r²SCAN+U run on WTi2O6 in C2/m finished: electron effective mass = 1.30 electron masses
HSE06 hybrid DFT run on quadruple perovskite CaCu3Fe4O12 in Im-3 finished: calculated band gap = 0.00 eV
r2SCAN meta-GGA run on SnZr3C2 in P63/mmc finished: volume = 16.4 Å³ per atom
r²SCAN+rVV10 run on C13H12ClNO in P21 finished: mean Bader basin volume (C) = 10.4 Å³, mean Bader basin volume (H) = 5.1 Å³, mean Bader basin volume (O) = 20.8 Å³, mean Bader basin volume (N) = 13.6 Å³, mean Bader basin volume (Cl) = 32.9 Å³
r²SCAN+U run on V2O3F in Cmcm finished: elastic constant (C11) = 450 GPa, elastic constant (C12) = 76.9 GPa, elastic constant (C13) = 98.3 GPa, elastic constant (C22) = 122 GPa, elastic constant (C23) = 144 GPa, elastic constant (C33) = 315 GPa
r²SCAN+U+rVV10 run on Pd2CuF6 in C2/c finished: field gradient Vzz (Cu) = -12.2 ×10²¹ V/m², field gradient's asymmetry (Cu) = 0.02, quadrupole coupling size (Cu) = 65.0 MHz, highest NQR line (Cu) = 32.5 MHz
r2SCAN meta-GGA run on PdPt4B in C2/c finished: mean Bader basin volume (Pd) = 15.2 Å³, mean Bader basin volume (Pt) = 16.5 Å³, mean Bader basin volume (B) = 5.3 Å³
r²SCAN+rVV10 run on TiSe2 (titanium diselenide) in P63mc finished: states at the Fermi level = 0.20 per eV per atom
r²SCAN+rVV10 run on Al2Te3 (aluminum telluride) in R3 finished: hole mass (in the ab plane) = 1.1 m_e, hole mass (along c) = 6.6 m_e
r2SCAN meta-GGA run on LiLuSe2 in R-3m finished: quadrupole coupling size (Lu) = 26.6 MHz, highest NQR line (Lu) = 5.69 MHz, field gradient Vzz (Se) = -0.35 ×10²¹ V/m², field gradient's asymmetry (Se) = 0.00
r²SCAN shifted to the HSE06 gap with spin–orbit coupling run on PtBiF7 in P21/c finished: refractive index at 589 nm (along b) = 1.82, refractive index at 589 nm (at 13° from a) = 1.85, refractive index at 589 nm (at 41° from c) = 1.86
r²SCAN+rVV10 run on ZnLaFrTe3 in Cmcm finished: electrons per atom (filled shells, La 5d) = 1.9, electrons per atom (filled shells, La 4f) = 0.2, band centre from the valence band top (filled shells, La 4f) = -0.81 eV, electrons per atom (filled shells, Zn 3d) = 10, band centre from the valence band top (filled shells, Zn 3d) = -6.65 eV, electrons per atom (filled shells, Te 5s) = 1.8
HSE06 hybrid DFT run on Rb4V6O24Te3 in R-3c finished: calculated least direct gap = 4.03 eV, calculated band gap with spin-orbit coupling = 4.03 eV, calculated least direct gap with spin-orbit coupling = 4.03 eV
r2SCAN meta-GGA run on RhZrY in Pnma finished: permittivity at 633 nm (ε1) = 2.9, permittivity at 633 nm (ε2) = 17
r²SCAN+rVV10 run on Sr6Cu3P5 in P42mc finished: mean Bader basin volume (Sr) = 22.1 Å³, mean Bader basin volume (Cu) = 25.1 Å³, mean Bader basin volume (P) = 39.5 Å³
r²SCAN shifted to the HSE06 gap run on BePtF6 in R-3 finished: onset of direct absorption at 1 per μm = 4.62 eV, calculated onset above band gap = 0.15 eV, onset of direct absorption at 10 per μm = 4.84 eV, direct absorption at 589 nm = 0.00 per μm, efficiency of an ideal solar cell 0.5 μm thick by direct absorption = 0.0 %
r²SCAN+rVV10 run on Ag2BaSbCl8 in P-1 finished: volume = 27.8 Å³ per atom
r2SCAN meta-GGA run on CsKRe2O8 in R-3m finished: electrons per atom (filled shells, O 2p) = 4.7, band centre from the valence band top (filled shells, O 2p) = -1.56 eV
r2SCAN meta-GGA run on Sc4Se2S in Cmmm finished: volume = 21.2 Å³ per atom
r²SCAN+rVV10 run on AgBiSbS4 in Imma finished: absorption of a small sphere in water (400 to 700 nm) = 4.4 μm²/μm³, absorption of a small sphere in water (700 to 1350 nm) = 1.6 μm²/μm³
r2SCAN meta-GGA run on Cu4PdLa2Ge3 in P-4m2 finished: electrons per atom (filled shells, Cu 3d) = 9.7, band centre from the Fermi level (filled shells, Cu 3d) = -3.21 eV, electrons per atom (filled shells, Ge 4s) = 1.5, band centre from the Fermi level (filled shells, Ge 4s) = -8.69 eV, electrons per atom (filled shells, Ge 4p) = 3.2, band centre from the Fermi level (filled shells, Ge 4p) = -2.81 eV
r2SCAN meta-GGA run on Y4ZnInO in Cmcm finished: unscreened plasma energy of free electrons = 1.85 eV, least unscreened plasma energy over polarisations = 1.63 eV, lowest plasmon = 12.37 eV, plasmonic quality −ε1/ε2 at 633 nm = 0.19, sunlight absorbed by an opaque piece = 46 %, daylight through a 10 nm film = 33 %
r2SCAN meta-GGA run on AlPd4Ti in C2/m finished: reflectance (450 nm) = 56 %, reflectance (550 nm) = 51 %, reflectance (633 nm) = 53 %, reflectance (650 nm) = 53 %
r²SCAN+rVV10 run on La2SrTe3 in P-3m1 finished: interband ε2 (0.5 eV) = 6.2, interband ε2 (0.75 eV) = 13, interband ε2 (1 eV) = 18, interband ε2 (1.25 eV) = 5.5, interband ε2 (1.5 eV) = 2.9, interband ε2 (2 eV) = 3.5